Relaxed structures from a DFT study of the gas-phase oxidative addition Ir(acac)(CO) + H2S → IrH(acac)(SH)(CO); acac: acetylacetonate

They can include metastable forms and fragments. Learned potentials proposed many of the starting structures.

A free molecule (6 C, 9 H, 1 Ir, 3 O and 1 S atoms, singlet), relaxed in ωB97X-D3(BJ):
20
pbc="F F F"
Ir -0.576 1.705 -0.876
C -1.922 -2.292 0.275
H -2.814 -1.962 0.829
H -2.26 -2.639 -0.713
H -1.444 -3.123 0.809
C -0.995 -1.116 0.09
O -1.516 -0.121 -0.501
C 0.334 -1.201 0.554
H 0.629 -2.126 1.049
C 1.32 -0.223 0.389
C 2.722 -0.481 0.876
H 2.997 0.3 1.602
H 2.831 -1.469 1.34
H 3.417 -0.395 0.026
O 1.164 0.922 -0.164
C -2.114 2.449 -1.577
O -3.073 2.908 -1.995
H -1.094 2.16 0.491
S 0.609 3.549 -1.509
H 1.786 3.154 -0.995

The reactants' complex (6 C, 9 H, 1 Ir, 3 O and 1 S atoms, singlet), relaxed in ωB97X-D3(BJ):
20
pbc="F F F"
Ir -0.654 1.79 0.161
C -1.136 -2.068 2.044
H -0.69 -3.058 1.88
H -2.229 -2.134 1.929
H -0.935 -1.741 3.076
C -0.604 -1.029 1.087
O -1.098 0.131 1.248
C 0.36 -1.4 0.128
H 0.684 -2.44 0.126
C 0.939 -0.544 -0.816
C 1.971 -1.078 -1.778
H 1.626 -0.905 -2.809
H 2.909 -0.516 -1.646
H 2.166 -2.148 -1.633
O 0.675 0.7 -0.956
C -1.794 2.807 1.156
O -2.506 3.457 1.788
S -0.054 3.57 -1.084
H -0.727 3.459 -2.252
H 1.097 3.149 -1.65
